First-principles data

crystal	space group	functional	result
La2Ag2SiGa	P3m1	BEEF-vdW	formation energy -0.47 eV atom⁻¹
Ni4SnSiO8	F-43m	LMBJ	maximum site-projected spin moment 1.796 μB
ordered Ba0.5Ca0.5S2	P2/c	PBEsol	theoretical energy band gap 1.66 eV
SrMg2In2	I4/mmm	HISS	density of electronic states g(E) within roughly 0.2 eV on either side of the Fermi level 0.381 states/eV per atom